Relaxed structures from a DFT study of interstitial H near the interface of Al2O3 on In-terminated InP(001)

They can include metastable forms and reference structures, such as a clean host or a free molecule. Learned potentials proposed many of the starting structures, and made any amorphous part.

A periodic cell (Al58H3In56O98P48, charge -1), relaxed in r2SCAN:
263
Lattice="11.8136 0 0 0 11.8136 0 0.3338 0.4991 31.6408" pbc="T T T"
In 6.461 5.723 0.007
In 0.502 0.124 0.086
O 7.9 10.846 0.105
In 8.98 3.056 0.154
In 2.757 3.313 0.226
In 11.496 6.301 0.166
In 6.071 0.034 0.43
In 8.93 9.233 0.928
In 2.937 9.095 1.01
P 4.519 4.759 1.524
P 7.408 1.779 1.7
P 10.274 4.655 1.69
P 1.542 1.713 1.813
P 1.354 7.41 1.825
P 7.32 7.489 1.773
P 10.65 10.777 1.877
P 4.551 10.648 2.043
In 5.871 3.269 3.14
In 8.964 0.311 3.213
In 11.81 3.197 3.172
In 3.061 6.072 3.199
In 8.869 6.117 3.282
In 11.845 9.077 3.331
In 2.984 0.356 3.403
In 5.975 8.992 3.376
P 1.55 4.61 4.631
P 7.359 4.65 4.707
P 7.506 10.569 4.687
P 4.521 1.817 4.771
P 10.362 1.784 4.754
P 10.414 7.536 4.767
P 4.41 7.582 4.777
P 1.553 10.552 4.76
In 5.99 0.239 6.162
In 11.831 0.214 6.179
In 8.823 3.2 6.213
In 5.944 6.128 6.23
In 8.945 9.068 6.191
In 2.93 3.239 6.288
In 0.164 6.01 6.291
In 3.003 9.119 6.269
P 1.548 1.597 7.659
P 7.426 1.684 7.709
H 1.396 4.601 7.681
P 4.498 4.662 7.715
P 10.248 4.707 7.657
P 1.515 7.662 7.712
P 7.411 7.652 7.673
P 4.525 10.588 7.684
P 10.364 10.575 7.685
In 0.275 3.437 8.902
In 2.955 6.11 9.136
In 3.016 0.199 9.172
In 8.976 0.291 9.197
In 5.967 3.189 9.172
In 8.862 6.181 9.165
In 5.968 9.117 9.179
In 11.843 9.121 9.168
P 10.523 1.824 10.534
P 4.469 1.722 10.644
P 4.49 7.595 10.621
P 7.466 10.596 10.639
P 1.531 4.724 10.73
P 7.435 4.68 10.656
P 10.386 7.616 10.654
P 1.503 10.58 10.66
In 8.993 3.193 12.036
In 5.996 0.276 12.097
In 11.831 0.289 12.102
In 2.997 3.21 12.117
In 5.975 6.162 12.137
In 2.978 9.052 12.054
In 8.912 9.097 12.115
In 11.847 6.162 12.184
P 7.487 1.787 13.547
P 4.471 10.548 13.466
P 1.498 1.777 13.598
P 10.386 4.645 13.644
P 4.493 4.664 13.6
P 7.497 7.596 13.644
P 1.521 7.659 13.645
P 10.359 10.58 13.603
In 3.035 0.245 14.896
In 2.999 6.122 15.049
In 5.991 9.178 14.958
In 8.916 0.307 15.052
In 5.966 3.183 15.06
In 11.766 9.058 15.112
In 11.842 3.197 15.171
In 8.946 6.081 15.17
P 4.642 1.478 16.438
P 4.612 7.591 16.439
P 1.418 10.748 16.377
P 7.282 10.775 16.463
P 1.562 4.702 16.598
P 10.402 1.651 16.661
P 7.431 4.577 16.651
P 10.491 7.461 16.735
In 2.969 9.118 17.445
In 8.814 9.125 17.537
In 3.039 2.931 17.643
In 6.316 6.436 17.96
In 0.32 0.428 18.178
In 8.84 2.989 18.171
In 6.031 0.351 18.441
O 1.488 7.947 18.362
In 0.456 6.165 18.451
O 7.294 8.109 18.604
O 1.5 2.024 18.781
O 7.761 1.4 19.145
O 4.42 3.304 19.154
H 9.601 4.052 19.307
O 2.654 10.145 19.31
O 8.599 10.242 19.363
O 3.342 5.975 19.668
Al 1.291 8.997 19.742
O 4.295 0.669 19.755
O 5.605 10.233 19.811
O 0.667 4.59 19.907
Al 7.115 9.294 19.918
Al 4.567 4.811 19.992
O 6.042 5.816 19.967
O 11.394 9.336 19.989
O 11.518 11.781 20.108
Al 1.087 2.911 20.232
Al 10.075 10.655 20.325
Al 3.953 10.833 20.321
O 11.689 6.937 20.628
Al 4.342 2.219 20.738
Al 7.923 1.409 20.953
O 11.374 2.461 21.003
O 6.212 2.165 21.124
Al 3.04 6.791 21.141
O 2.227 8.314 21.097
O 2.558 2.917 21.226
O 9.491 0.447 21.336
Al 0.396 5.485 21.393
O 7.119 8.228 21.385
Al 6.157 6.708 21.536
Al 10.928 8.331 21.496
O 4.712 4.005 21.584
O 9.534 9.544 21.611
O 8.489 3.051 21.7
Al 11.336 0.792 21.8
O 3.151 10.63 21.99
Al 10.216 3.246 22.131
Al 6.649 3.665 22.122
O 2.063 5.632 22.133
O 4.493 6.894 22.138
O 7.259 11.939 22.132
O 4.23 1.16 22.341
O 10.873 4.878 22.4
O 1.203 0.889 22.549
Al 3.02 4.058 22.587
O 6.869 5.431 22.553
O 9.819 7.379 22.631
Al 2.122 9.24 22.624
Al 8.429 8.562 22.679
O 0.302 9.048 22.677
Al 5.906 1.056 22.804
Al 8.906 11.508 23.007
Al 2.815 12.115 22.997
O 10.802 11.458 23.216
O 10.928 2.285 23.445
O 6.44 2.665 23.571
Al 10.188 6.01 23.648
O 1.563 3.707 23.762
O 2.841 8.088 23.788
O 4.1 4.726 23.873
O 8.495 9.975 23.86
Al 0.988 2.02 23.958
Al 3.771 6.544 23.976
O 7.565 7.696 24.021
Al 11.728 10.212 23.98
O 8.76 1.108 24.15
O 1.745 10.322 24.237
Al 7.158 6.012 24.252
O 8.87 5.184 24.446
O 2.742 1.21 24.544
O 6.087 0.418 24.577
O 11.665 6.344 24.593
Al 7.258 1.728 24.8
Al 1.127 5.085 24.868
O 5.272 6.837 24.852
Al 10.229 1.625 25.096
Al 8.128 8.947 25.289
Al 2.357 8.96 25.254
O 12.016 1.408 25.413
Al 4.984 4.516 25.385
O 6.72 4.747 25.419
O 2.561 5.939 25.384
O 10.95 9.552 25.411
O 6.317 9.556 25.575
O 9.401 7.579 25.756
Al 8.453 4.12 25.898
Al 11.318 7.751 25.875
O 10.152 3.308 25.974
Al 6.036 11.23 26.049
Al 3.647 1.368 26.064
O 4.57 2.932 26.127
Al 5.368 8.155 26.051
O 7.761 2.489 26.246
O 0.997 4.259 26.449
O 1.2 8.301 26.383
O 3.689 8.732 26.366
O 9.682 0.454 26.482
O 4.521 11.783 26.736
O 8.545 9.716 26.893
Al 10.225 10.51 26.885
Al 0.714 0.957 26.998
O 4.462 5.301 27
Al 2.581 5.066 27.143
Al 11.366 3.574 27.242
O 11.059 6.516 27.197
Al 9.294 6.633 27.24
O 6.528 7.44 27.236
O 12.03 11.155 27.238
O 2.354 1.42 27.31
O 8.608 5.038 27.438
O 6.895 12.073 27.396
Al 8.382 1.277 27.59
Al 2.561 8.065 27.752
Al 4.783 3.619 27.892
O 11.498 1.976 28.04
O 1.89 6.404 28.107
Al 5.525 6.31 28.262
Al 7.621 8.852 28.25
O 3.042 3.773 28.366
O 10.776 9.415 28.414
O 4.122 7.52 28.54
Al 5.357 12.131 28.533
O 4.859 2.044 28.614
O 6.126 4.609 28.639
Al 12.05 6.116 28.564
O 6.042 9.675 28.602
O 8.81 7.468 28.657
O 8.527 2.667 28.755
O 11.639 4.413 28.819
Al 0.38 10.349 28.775
Al 3.039 1.9 28.945
Al 7.856 4.247 28.912
O 1.971 9.503 28.854
O 9.195 12.116 29.028
O 3.659 11.923 29.333
Al 10.644 1.209 29.425
Al 5.143 8.541 29.565
Al 9.979 8.396 29.678
O 11.437 7.102 29.804
O 8.438 9.537 29.753
O 6.107 7.087 29.917
O 11.773 11.694 29.9
Al 2.996 10.483 29.973
Al 8.032 11.206 29.998
O 6.428 12.009 30.013
O 1.709 2.135 30.134
Al 0.548 3.482 30.179
O 8.112 4.837 30.606
O 10.89 2.475 30.724
O 4.149 9.357 30.713
H 4.252 2.983 30.851
O 1.271 4.738 31.179
O 10.361 8.458 31.423
O 2.093 10.823 31.429

A periodic cell (Al58H3In56O98P48, charge -1), relaxed in r2SCAN:
263
Lattice="11.8136 0 0 0 11.8136 0 0.3338 0.4991 31.6408" pbc="T T T"
In 6.46 5.736 0.005
In 0.516 0.139 0.082
In 8.994 3.068 0.146
O 7.892 10.846 0.114
In 2.774 3.327 0.232
In 11.497 6.33 0.171
In 6.066 0.045 0.431
In 8.937 9.241 0.936
In 2.949 9.094 1.01
P 4.525 4.78 1.54
P 7.414 1.795 1.682
P 10.29 4.668 1.684
P 1.559 1.729 1.817
P 1.355 7.428 1.846
P 7.317 7.501 1.768
P 10.655 10.801 1.856
P 4.548 10.658 2.047
In 5.914 3.304 3.136
In 8.971 0.334 3.194
In 11.835 3.221 3.174
In 3.066 6.09 3.224
In 8.84 6.094 3.264
In 0.072 9.154 3.333
In 2.953 0.332 3.416
In 5.981 9.011 3.377
P 4.562 1.791 4.711
P 10.366 1.814 4.708
P 1.556 4.634 4.691
P 10.369 7.604 4.683
P 7.518 10.591 4.682
P 7.389 4.639 4.751
P 4.421 7.605 4.783
P 1.509 10.614 4.844
In 6.003 0.245 6.173
In 3.065 3.214 6.207
In 5.953 6.141 6.227
In 0.088 6.173 6.155
In 8.936 9.084 6.199
In 11.769 0.37 6.309
In 8.93 3.2 6.277
In 2.994 9.133 6.268
P 10.375 4.787 7.649
P 1.669 1.695 7.663
P 7.41 1.723 7.702
P 4.482 4.693 7.717
P 1.538 7.613 7.701
P 7.424 7.646 7.679
P 10.397 10.525 7.69
P 4.536 10.583 7.685
H 10.503 1.751 7.766
In 11.625 2.939 8.911
In 9.001 0.305 9.115
In 3.067 0.232 9.176
In 5.948 3.198 9.174
In 2.946 6.089 9.202
In 8.921 6.204 9.161
In 5.97 9.104 9.185
In 11.863 9.076 9.169
P 1.387 4.57 10.528
P 7.457 4.69 10.628
P 4.479 7.582 10.629
P 1.517 10.589 10.632
P 7.473 10.595 10.614
P 4.489 1.732 10.674
P 10.405 7.621 10.683
P 10.384 1.677 10.767
In 2.929 3.238 12.038
In 6.011 0.255 12.094
In 8.926 3.23 12.13
In 5.98 6.144 12.132
In 11.892 6.085 12.104
In 2.967 9.053 12.055
In 8.899 9.1 12.108
In 11.875 0.205 12.198
P 4.471 10.538 13.464
P 1.517 1.782 13.603
P 7.453 1.767 13.588
P 4.461 4.645 13.559
P 1.51 7.619 13.609
P 7.494 7.585 13.638
P 10.346 10.534 13.645
P 10.407 4.658 13.651
In 3.045 0.24 14.898
In 3.002 6.114 15.031
In 5.986 9.163 14.956
In 8.917 0.299 15.071
In 5.918 3.176 15.059
In 11.766 8.999 15.117
In 11.839 3.183 15.174
In 8.947 6.079 15.17
P 4.607 7.579 16.437
P 1.411 10.73 16.358
P 4.63 1.467 16.456
P 7.275 10.761 16.466
P 7.413 4.568 16.633
P 1.564 4.698 16.589
P 10.402 1.645 16.672
P 10.484 7.438 16.756
In 2.966 9.112 17.439
In 8.813 9.118 17.539
In 3.031 2.928 17.648
In 6.316 6.428 17.957
In 0.326 0.412 18.176
In 8.825 2.988 18.164
In 6.03 0.343 18.445
In 0.462 6.154 18.449
O 1.487 7.94 18.359
O 7.291 8.101 18.604
O 1.495 2.015 18.784
O 7.757 1.397 19.145
O 4.417 3.301 19.156
H 9.577 4.061 19.298
O 2.651 10.143 19.304
O 8.596 10.238 19.363
O 3.341 5.972 19.667
Al 1.288 8.99 19.738
O 4.294 0.665 19.76
O 5.601 10.228 19.811
O 0.665 4.584 19.908
Al 7.112 9.288 19.917
Al 4.565 4.809 19.992
O 6.04 5.812 19.966
O 11.391 9.332 19.983
O 11.517 11.776 20.108
Al 1.084 2.905 20.235
Al 10.072 10.651 20.323
Al 3.949 10.829 20.319
O 11.695 6.936 20.629
Al 4.341 2.216 20.74
Al 7.922 1.408 20.953
O 11.371 2.458 21.005
O 6.21 2.166 21.125
Al 3.04 6.789 21.14
O 2.229 8.314 21.094
O 2.556 2.915 21.227
O 9.489 0.445 21.334
Al 0.397 5.483 21.394
O 7.119 8.226 21.385
Al 6.157 6.706 21.534
Al 10.928 8.328 21.494
O 4.71 4.005 21.585
O 9.535 9.541 21.609
O 8.488 3.05 21.7
Al 11.336 0.788 21.797
O 3.148 10.631 21.987
Al 10.215 3.246 22.133
Al 6.649 3.665 22.123
O 2.063 5.631 22.133
O 4.493 6.893 22.136
O 7.258 11.941 22.135
O 4.229 1.16 22.344
O 10.873 4.877 22.399
O 1.201 0.89 22.549
Al 3.021 4.057 22.587
O 6.869 5.431 22.554
O 9.82 7.377 22.629
Al 2.121 9.24 22.62
Al 8.43 8.562 22.677
O 0.302 9.049 22.673
Al 5.906 1.057 22.807
Al 8.906 11.511 23.008
Al 2.814 12.114 22.998
O 10.802 11.459 23.213
O 10.926 2.29 23.449
O 6.44 2.667 23.573
Al 10.188 6.01 23.647
O 1.563 3.707 23.762
O 2.841 8.089 23.785
O 4.1 4.727 23.874
O 8.497 9.977 23.858
Al 0.985 2.022 23.957
Al 3.771 6.545 23.976
O 7.568 7.698 24.021
Al 11.729 10.214 23.976
O 8.761 1.109 24.153
O 1.746 10.323 24.233
Al 7.157 6.014 24.252
O 8.87 5.186 24.447
O 2.741 1.209 24.545
O 6.089 0.421 24.58
O 11.665 6.346 24.593
Al 7.259 1.731 24.802
O 5.274 6.842 24.848
Al 1.128 5.087 24.867
Al 10.229 1.632 25.101
Al 8.13 8.95 25.288
Al 2.357 8.963 25.251
O 12.016 1.411 25.413
Al 4.986 4.514 25.385
O 6.721 4.751 25.42
O 2.561 5.943 25.382
O 10.951 9.555 25.408
O 6.319 9.56 25.574
O 9.403 7.583 25.757
Al 8.454 4.126 25.901
Al 11.319 7.754 25.874
O 10.153 3.314 25.98
Al 5.369 8.159 26.047
Al 3.649 1.368 26.063
O 4.572 2.932 26.128
Al 6.04 11.233 26.053
O 7.764 2.494 26.247
O 0.998 4.263 26.449
O 1.201 8.305 26.381
O 3.69 8.736 26.362
O 9.684 0.46 26.488
O 4.524 11.786 26.739
O 8.547 9.722 26.89
Al 10.228 10.514 26.882
Al 0.717 0.962 26.997
O 4.463 5.303 26.997
Al 2.582 5.07 27.141
Al 11.37 3.58 27.245
O 11.06 6.522 27.199
Al 9.295 6.639 27.241
O 6.529 7.446 27.234
O 12.034 11.158 27.233
O 2.356 1.422 27.309
O 8.607 5.046 27.44
O 6.899 12.078 27.4
Al 8.384 1.285 27.596
Al 2.563 8.07 27.749
Al 4.783 3.623 27.893
O 11.504 1.982 28.041
O 1.893 6.409 28.106
Al 7.622 8.862 28.248
Al 5.526 6.315 28.258
O 3.042 3.776 28.363
O 10.777 9.425 28.412
O 4.124 7.524 28.537
Al 5.359 12.134 28.535
O 4.861 2.048 28.616
O 6.125 4.616 28.64
Al 12.054 6.125 28.566
O 6.04 9.683 28.598
O 8.811 7.477 28.657
O 8.524 2.677 28.757
O 11.647 4.42 28.823
Al 0.384 10.355 28.77
Al 3.042 1.902 28.943
Al 7.855 4.257 28.914
O 1.974 9.507 28.853
O 9.199 12.129 29.04
O 3.661 11.926 29.335
Al 10.655 1.214 29.427
Al 5.144 8.547 29.56
Al 9.979 8.407 29.675
O 8.438 9.548 29.749
O 11.444 7.115 29.806
O 6.108 7.094 29.912
O 11.787 11.7 29.895
Al 2.997 10.487 29.975
Al 8.035 11.216 30.006
O 6.429 12.014 30.016
O 1.719 2.141 30.138
Al 0.563 3.493 30.183
O 8.114 4.85 30.606
O 10.903 2.483 30.723
O 4.151 9.359 30.711
H 4.271 3.016 30.849
O 1.286 4.746 31.183
O 10.362 8.472 31.42
O 2.1 10.829 31.436

A periodic cell (Al58H3In56O98P48, net moment 1 μB), relaxed in r2SCAN:
263
Lattice="11.8136 0 0 0 11.8136 0 0.3338 0.4991 31.6408" pbc="T T T"
In 0.51 0.142 0.062
In 8.983 3.05 0.137
O 7.876 10.847 0.105
In 2.754 3.304 0.211
In 11.504 6.291 0.156
In 6.05 0.044 0.412
In 8.908 9.219 0.888
In 2.935 9.091 0.996
P 4.523 4.759 1.512
P 7.399 1.782 1.684
P 10.282 4.647 1.689
P 1.536 1.723 1.819
P 1.351 7.413 1.833
P 7.301 7.488 1.767
P 10.639 10.771 1.819
P 4.544 10.648 2.036
In 5.88 3.283 3.122
In 8.957 0.291 3.154
In 11.813 3.206 3.188
In 3.083 6.078 3.179
In 8.848 6.097 3.243
In 0.044 9.129 3.293
In 2.968 0.342 3.382
In 5.97 9 3.367
P 1.573 4.644 4.65
P 4.532 1.796 4.739
P 10.337 1.751 4.707
P 7.346 4.668 4.721
P 10.346 7.616 4.699
P 7.496 10.587 4.672
P 4.404 7.597 4.771
P 1.539 10.576 4.789
In 0.143 6.225 6.097
In 5.989 0.234 6.163
In 11.828 0.27 6.193
In 2.994 3.204 6.22
In 8.788 3.153 6.16
In 5.923 6.154 6.233
In 8.911 9.111 6.203
In 3.003 9.124 6.266
H 11.51 3.52 6.566
P 10.682 4.394 7.39
P 1.548 1.689 7.692
P 7.407 1.701 7.717
P 4.463 4.669 7.708
P 1.52 7.64 7.711
P 7.427 7.637 7.673
P 4.524 10.589 7.686
P 10.384 10.583 7.683
In 8.956 6.135 9.108
In 3.027 0.226 9.161
In 8.919 0.235 9.172
In 5.944 3.204 9.19
In 2.998 6.147 9.17
In 5.97 9.099 9.174
In 11.841 9.111 9.182
In 0.116 3.131 9.257
P 7.447 4.695 10.627
P 4.493 7.604 10.644
P 1.511 10.591 10.64
P 4.47 1.724 10.654
P 10.385 1.697 10.68
P 1.518 4.709 10.675
P 10.39 7.618 10.661
P 7.444 10.573 10.653
In 5.988 0.272 12.113
In 2.996 3.217 12.117
In 8.919 3.233 12.107
In 5.987 6.15 12.145
In 2.966 9.066 12.068
In 8.911 9.086 12.129
In 11.859 0.22 12.179
In 11.849 6.162 12.178
P 4.466 10.547 13.475
P 1.497 1.787 13.6
P 7.46 1.774 13.58
P 4.485 4.665 13.6
P 10.394 4.651 13.648
P 7.494 7.59 13.648
P 1.519 7.65 13.641
P 10.345 10.557 13.639
In 3.034 0.25 14.908
In 5.989 9.176 14.97
In 8.915 0.309 15.083
In 5.941 3.182 15.085
In 2.999 6.124 15.061
In 11.765 9.034 15.137
In 11.837 3.195 15.191
In 8.946 6.083 15.184
P 4.61 7.592 16.446
P 1.415 10.746 16.373
P 4.632 1.474 16.453
P 7.277 10.772 16.472
P 1.559 4.705 16.601
P 10.403 1.652 16.678
P 7.426 4.577 16.651
P 10.487 7.453 16.753
In 2.971 9.123 17.454
In 8.814 9.127 17.551
In 3.033 2.933 17.656
In 6.317 6.437 17.969
In 0.326 0.418 18.193
In 8.834 2.993 18.185
O 1.481 7.956 18.356
In 6.029 0.348 18.461
In 0.467 6.165 18.47
O 7.288 8.115 18.606
O 1.492 2.026 18.783
O 7.759 1.402 19.148
O 4.42 3.31 19.154
H 9.593 4.075 19.302
O 2.644 10.156 19.308
O 8.592 10.25 19.366
O 3.333 5.979 19.666
Al 1.282 9.002 19.742
O 4.287 0.676 19.755
O 5.599 10.242 19.808
O 0.665 4.59 19.913
Al 7.109 9.3 19.924
Al 4.56 4.817 19.995
O 6.035 5.821 19.968
O 11.382 9.337 19.981
O 11.516 11.782 20.117
Al 1.082 2.911 20.239
Al 10.068 10.661 20.33
Al 3.944 10.841 20.324
O 11.693 6.94 20.627
Al 4.339 2.224 20.743
Al 7.92 1.412 20.959
O 11.365 2.464 21.001
O 6.208 2.168 21.125
Al 3.036 6.796 21.142
O 2.226 8.32 21.092
O 2.555 2.921 21.226
O 9.486 0.45 21.339
Al 0.394 5.488 21.4
O 7.114 8.234 21.387
Al 6.154 6.713 21.539
Al 10.923 8.334 21.494
O 4.708 4.009 21.585
O 9.529 9.547 21.611
O 8.485 3.056 21.698
Al 11.33 0.8 21.81
O 3.146 10.634 21.988
Al 10.211 3.252 22.131
Al 6.645 3.669 22.123
O 2.061 5.638 22.135
O 4.489 6.897 22.136
O 7.254 11.943 22.136
O 4.226 1.161 22.342
O 10.87 4.882 22.401
O 1.2 0.895 22.549
Al 3.017 4.062 22.589
O 6.866 5.435 22.553
O 9.816 7.382 22.628
Al 2.118 9.243 22.621
Al 8.426 8.567 22.681
O 0.298 9.055 22.671
Al 5.902 1.06 22.808
Al 8.901 11.514 23.013
Al 2.811 12.116 23
O 10.796 11.464 23.221
O 10.924 2.285 23.44
O 6.436 2.67 23.573
Al 10.186 6.017 23.648
O 1.56 3.712 23.762
O 2.838 8.091 23.786
O 4.098 4.73 23.873
O 8.494 9.98 23.863
Al 0.988 2.026 23.958
Al 3.769 6.548 23.975
O 7.563 7.701 24.023
Al 11.726 10.217 23.977
O 8.754 1.114 24.154
O 1.744 10.327 24.233
Al 7.157 6.016 24.252
O 8.869 5.189 24.446
O 2.739 1.214 24.545
O 6.081 0.426 24.581
O 11.665 6.351 24.59
Al 7.252 1.736 24.805
Al 1.126 5.092 24.867
O 5.271 6.84 24.851
Al 10.227 1.629 25.095
Al 2.357 8.967 25.251
Al 8.129 8.951 25.291
O 12.014 1.418 25.413
Al 4.985 4.52 25.383
O 6.72 4.751 25.419
O 2.561 5.943 25.384
O 10.95 9.556 25.41
O 6.319 9.562 25.579
O 9.401 7.584 25.754
Al 8.452 4.125 25.895
Al 11.32 7.757 25.871
O 10.149 3.312 25.973
Al 5.37 8.159 26.046
Al 3.646 1.373 26.061
O 4.569 2.937 26.129
Al 6.036 11.235 26.05
O 7.758 2.496 26.253
O 0.996 4.267 26.45
O 1.202 8.307 26.382
O 3.691 8.739 26.362
O 9.684 0.46 26.486
O 4.521 11.791 26.742
O 8.549 9.719 26.898
Al 10.226 10.514 26.882
Al 0.715 0.964 26.995
O 4.464 5.305 27.001
Al 2.583 5.072 27.138
Al 11.365 3.58 27.238
O 11.06 6.523 27.193
Al 9.294 6.636 27.234
O 6.531 7.447 27.236
O 12.03 11.161 27.232
O 2.354 1.427 27.309
O 8.61 5.041 27.436
O 6.895 12.079 27.398
Al 8.382 1.282 27.589
Al 2.565 8.071 27.746
Al 4.784 3.627 27.891
O 11.504 1.986 28.043
O 1.898 6.41 28.105
Al 5.527 6.315 28.255
Al 7.629 8.853 28.253
O 3.042 3.78 28.369
O 10.78 9.42 28.416
O 4.127 7.529 28.537
Al 5.353 12.145 28.525
O 4.86 2.056 28.619
O 6.13 4.615 28.64
Al 12.057 6.124 28.552
O 6.059 9.681 28.616
O 8.816 7.468 28.657
O 8.542 2.67 28.762
O 11.637 4.423 28.818
Al 0.384 10.355 28.766
Al 3.041 1.908 28.938
Al 7.86 4.25 28.904
O 1.975 9.51 28.851
O 9.189 12.116 29.031
O 3.658 11.934 29.335
Al 10.637 1.214 29.416
Al 5.147 8.546 29.562
Al 9.989 8.39 29.673
O 11.462 7.115 29.798
O 8.449 9.536 29.767
O 6.107 7.09 29.915
O 11.778 11.704 29.889
Al 2.997 10.491 29.967
Al 8.021 11.205 29.991
O 6.421 12.019 30.007
O 1.721 2.15 30.145
Al 0.547 3.49 30.17
O 8.118 4.84 30.603
O 10.896 2.476 30.724
O 4.15 9.363 30.71
H 4.277 2.975 30.873
O 1.267 4.74 31.185
O 10.345 8.418 31.428
O 2.096 10.832 31.429
In 6.798 6.219 31.63
